First-principles data

Calculations on the second transition state in the aqueous cleavage of the B-N bond of B(OH)2-NHB(NH2)2 (a cluster model of boron nitride) by HF with H3O⁺ (3 further explicit waters, etchant at 1 mol/L, its parts already together, associative path; at this point: H transfer) with ωB97M-V/SMD//B3LYP-D4 yield a WBI of the B–N bond to the leaving group of 0.70, an intrinsic atomic orbital partial charge on the central boron atom of 0.92 e and an intrinsic atomic orbital (IAO) charge of the departing nitrogen of -0.84 e.

Calculations on the second transition state in the aqueous cleavage of the B-N bond of B(OH)2-NHBH2 (a cluster model of boron nitride) by water (helped by H3PO4) (3 further explicit waters, etchant at 1 mol/L, associative path; at this point: 2 H transfers) with ωB97M-V/SMD//B3LYP-D4 yield a WBI of the B–N bond to the leaving group of 0.66, an intrinsic atomic orbital partial charge on the central boron atom of 0.87 e and an intrinsic atomic orbital (IAO) charge of the departing nitrogen of -0.83 e.

With ωB97M-V/SMD//B3LYP-D4, we obtain for the second intermediate in the aqueous cleavage of the B-N bond of B(NH2)(OH)-NHB(NH2)2 (a cluster model of boron nitride) by HF with H3O⁺ (3 further explicit waters, etchant at 1 mol/L, its parts already together, associative path; at this point: adduct) a WBI of the B–N bond to the leaving group of 0.65, an intrinsic atomic orbital partial charge on the central boron atom of 0.94 e, an intrinsic atomic orbital (IAO) charge of the departing nitrogen of -0.73 e and a B-F Wiberg bond order (new bond) of 0.75.

With ωB97M-V/SMD//B3LYP-D4, we obtain for the second intermediate in the aqueous cleavage of the B-N bond of B(OH)2-NHB(NH2)2 (a cluster model of boron nitride) by water (helped by H3PO4) (3 further explicit waters, etchant at 1 mol/L, associative path; at this point: adduct) a WBI of the B–N bond to the leaving group of 0.61, an intrinsic atomic orbital partial charge on the central boron atom of 0.88 e and an intrinsic atomic orbital (IAO) charge of the departing nitrogen of -0.72 e.

Calculations on the first intermediate in the aqueous cleavage of the B-N bond of B(OH)2-NHB(NH2)2 (a cluster model of boron nitride) by H3PO4 (3 further explicit waters, etchant at 1 mol/L, associative path; at this point: adduct) with ωB97M-V/SMD//B3LYP-D4 yield a WBI of the B–N bond to the leaving group of 0.78, an intrinsic atomic orbital partial charge on the central boron atom of 0.84 e and an intrinsic atomic orbital (IAO) charge of the departing nitrogen of -0.85 e.

With ωB97M-V/SMD//B3LYP-D4, we obtain for the first intermediate in the aqueous cleavage of the B-N bond of B(OH)2-NHB(NH2)2 (a cluster model of boron nitride) by HF2⁻ (3 further explicit waters, etchant at 1 mol/L, associative path; at this point: adduct) a WBI of the B–N bond to the leaving group of 0.77, an intrinsic atomic orbital partial charge on the central boron atom of 0.89 e, an intrinsic atomic orbital (IAO) charge of the departing nitrogen of -0.87 e and a B-F Wiberg bond order (new bond) of 0.61.

With ωB97M-V/SMD//B3LYP-D4, we obtain for the first transition state in the aqueous cleavage of the B-N bond of B(OH)2-NHBH2 (a cluster model of boron nitride) by water (3 further explicit waters, in pure water, associative path; at this point: B-O forms) a WBI of the B–N bond to the leaving group of 0.84, an intrinsic atomic orbital partial charge on the central boron atom of 0.87 e, an intrinsic atomic orbital (IAO) charge of the departing nitrogen of -0.81 e and a Wiberg bond index (WBI) for the incipient B–O bond of 0.35.

With ωB97M-V/SMD//B3LYP-D4, we obtain for the second intermediate in the aqueous cleavage of the B-N bond of B(OH)2-NHB(NH2)2 (a cluster model of boron nitride) by F⁻ (3 further explicit waters, etchant at 1 mol/L, associative path; at this point: adduct) a WBI of the B–N bond to the leaving group of 0.55, an intrinsic atomic orbital partial charge on the central boron atom of 0.93 e, an intrinsic atomic orbital (IAO) charge of the departing nitrogen of -0.75 e and a B-F Wiberg bond order (new bond) of 0.69.

With ωB97M-V/SMD//B3LYP-D4, we obtain for the third intermediate in the aqueous cleavage of the B-N bond of B(OH)2-NHBH2 (a cluster model of boron nitride) by H3PO4 (3 further explicit waters, etchant at 1 mol/L, associative path; at this point: adduct) a WBI of the B–N bond to the leaving group of 0.51, an intrinsic atomic orbital partial charge on the central boron atom of 0.87 e and an intrinsic atomic orbital (IAO) charge of the departing nitrogen of -0.75 e.

With ωB97M-V/SMD//B3LYP-D4, we obtain for the intermediate in the aqueous cleavage of the B-N bond of B(OH)2-NHSiH3 (a cluster model of SiBN) by HF with H3O⁺ (3 further explicit waters, etchant at 1 mol/L, its parts already together, associative path; at this point: adduct) a WBI of the B–N bond to the leaving group of 0.62, an intrinsic atomic orbital partial charge on the central boron atom of 0.95 e, an intrinsic atomic orbital (IAO) charge of the departing nitrogen of -0.85 e and a B-F Wiberg bond order (new bond) of 0.73.

With ωB97M-V/SMD//B3LYP-D4, we obtain for the first intermediate in the aqueous cleavage of the B-N bond of B(OH)2-NHSiH3 (a cluster model of SiBN) by acid hydrolysis with H3O⁺ (3 further explicit waters, etchant at 1 mol/L, associative path; at this point: adduct) a WBI of the B–N bond to the leaving group of 0.61, an intrinsic atomic orbital partial charge on the central boron atom of 0.89 e and an intrinsic atomic orbital (IAO) charge of the departing nitrogen of -0.84 e.

With ωB97M-V/SMD//B3LYP-D4, we obtain for the second intermediate in the aqueous cleavage of the B-N bond of B(OH)2-NHSiH3 (a cluster model of SiBN) by water (helped by H3PO4) (3 further explicit waters, etchant at 1 mol/L, associative path; at this point: adduct) a WBI of the B–N bond to the leaving group of 0.59, an intrinsic atomic orbital partial charge on the central boron atom of 0.86 e and an intrinsic atomic orbital (IAO) charge of the departing nitrogen of -0.86 e.

Calculations on the first transition state in the aqueous cleavage of the B-N bond of B(OH)2-NHBH2 (a cluster model of boron nitride) by water (helped by H3PO4) (3 further explicit waters, etchant at 1 mol/L, associative path; at this point: B-O forms) with ωB97M-V/SMD//B3LYP-D4 yield a WBI of the B–N bond to the leaving group of 0.88, an intrinsic atomic orbital partial charge on the central boron atom of 0.89 e, an intrinsic atomic orbital (IAO) charge of the departing nitrogen of -0.81 e and a Wiberg bond index (WBI) for the incipient B–O bond of 0.29.

With ωB97M-V/SMD//B3LYP-D4, we obtain for the third transition state in the aqueous cleavage of the B-N bond of B(OH)2-NHB(NH2)2 (a cluster model of boron nitride) by OH⁻ (3 further explicit waters, etchant at 1 mol/L, associative path; at this point: B-N breaks) a WBI of the B–N bond to the leaving group of 0.29, an intrinsic atomic orbital partial charge on the central boron atom of 0.89 e and an intrinsic atomic orbital (IAO) charge of the departing nitrogen of -0.79 e.

With ωB97M-V/SMD//B3LYP-D4, we obtain for the intermediate in the aqueous cleavage of the B-N bond of B(OH)2-NHB(NH2)2 (a cluster model of boron nitride) by HF (3 further explicit waters, etchant at 1 mol/L, associative path; at this point: adduct) a WBI of the B–N bond to the leaving group of 0.56, an intrinsic atomic orbital partial charge on the central boron atom of 0.95 e, an intrinsic atomic orbital (IAO) charge of the departing nitrogen of -0.74 e and a B-F Wiberg bond order (new bond) of 0.71.

With ωB97M-V/SMD//B3LYP-D4, we obtain for the aqueous species B(OH)2–NHBH2 (reactant, before attack at the bond written as a dash) a WBI of the B–N bond to the leaving group of 0.92, an intrinsic atomic orbital partial charge on the central boron atom of 0.95 e, an intrinsic atomic orbital (IAO) charge of the departing nitrogen of -0.84 e, a HOMO energy of -11.040 eV and an orbital energy of the possibly diffuse LUMO of 0.712 eV.